First-principles data

At the r²SCAN level, a Ga atom (bonded to 4 O at 1.78 to 1.91 Å) in low-density non-crystalline InGaZnO4 (mass density 4.75 g/cm³) (defect-free, melt-quenched sample 8) (remark: such values missed their lab check; a learned potential made the glass) shows a ⁷¹Ga QCC (C_Q) of 27.2 MHz and an asymmetry parameter η of the electric field gradient tensor of 0.44.